HSE06 hybrid DFT gives one excess H₂O, molecular or hydrolysed into two hydroxyls, in a-InGaO (In:Ga = 1:5) (relative to water vapour, EF at the CBM) (remark: a learned potential made the glass; not checked against measurements, and a related check on crystals missed; without dispersion) a site-to-site standard deviation of the formation energy at void-adjacent sites for the dissociated form (two OH), q = 0 of 0.29 eV and a standard deviation over sites beside voids of the formation energy, charge 0, intact molecule of 0.22 eV.
ωB97M-V/SMD//B3LYP-D4 predicts that the first intermediate in the aqueous cleavage of the Si-Si bond of SiH(OSiH3)(SiH3)-SiH3 (a cluster model of silicon's native oxide) by NH2O⁻ (3 further explicit waters, etchant at 1 mol/L, associative path; at this point: adduct) has a Wiberg bond index of the Si–Si bond to the leaving group of 0.94, an intrinsic atomic orbital partial charge on the central silicon atom of 0.71 e and an IAO charge on the leaving Si of 0.31 e.
transition-state theory on rev-vdW-DF2//r2SCAN+rVV10 predicts that the etch step *Co + *F → CoF(g) (the Co is an adatom, and takes F from the terrace) on Co(0001) with 1.2 F per nm² on its terrace (0.84 nm² cell) (remark: not checked against measurements; the products lie above the transition state; this method's largest rise lies between other states) has a log10 of the kinetic constant in s⁻¹ for going from an intermediate over the transition state at 25 °C of 9.6, a log10 of the kinetic constant in s⁻¹ for going from an intermediate over the transition state at 250 °C of 11.1 and a log10 of the kinetic constant in s⁻¹ for going from an intermediate over the transition state at 600 °C of 11.8.
HSE06 at r2SCAN's lattice gives the vacancy-C pair (V_B–C_As) in c-AsB (charge -1, C3v symmetry, local vibrational mode: the highest of 5, 2-fold degenerate) (remark: the ground state's spin is unsure; another spin is lower in r2SCAN) a harmonic frequency calculated in the 64-atom host supercell with one k-point of 900 1/cm.
PBEsol on HSE06 geometries gives N on O's site next to a vacancy of O in rutile GeO2 (space group P42/mnm) (charge 0, spin 1/2, about C2v symmetry, nucleus: Ge with 1 N at 1.80 Å and 4 O at 1.82 to 1.93 Å, 3.65 Å from the atom with the most spin, mean of 2 alike) (remark: this charge is never the stable one; the isotropic part lacks core polarization) a ⁷³Ge Fermi contact hyperfine interaction of -71.1 MHz and a uniaxial part (A∥ − A_iso)/2 of the Ge-73 hyperfine tensor of -3.24 MHz.
RPBE//r2SCAN+rVV10 predicts that the etch step (*O)3Si(OH) + HF(g) + H2O(g) → (*O)2SiF(OH) + *OH + H2O(g) (HF breaking the Si-O back bond, with H2O as the proton's relay) on a-SiO2 (1.4 free OH nm⁻²) (surface Si with pre-reaction bonds to O of 1.62, 1.63, 1.65 and 1.66 Å, of which the 1.66 Å one breaks, lateral cell area 1.45 nm²) (remark: r2SCAN+rVV10 missed its lab check on barriers; one patch of a glass that a learned potential made; one site of one small amorphous model; the surface is metastable, as it has a lower form) has an Ea (from the adsorbed state) of 1.08 eV.
optB88-vdW//rev-vdW-DF2 gives the elementary step Hf(NH2)Br2* → Hf(NH2)Br* + Br* at the Hf/N-terminated (100) surface of HfN (remark: this method puts whole depositions too far uphill) a ΔE_rxn (species adsorbed separately) of -0.11 eV.
optB86b-vdW on r2SCAN geometries predicts that an Os dopant on a Ru site in intermetallic Ru2Al3 (space group I4/mmm) (remark: not checked against measurements) has a dissolution energy of Os with elemental bulk Os and Ru as reference states of 0.50 eV.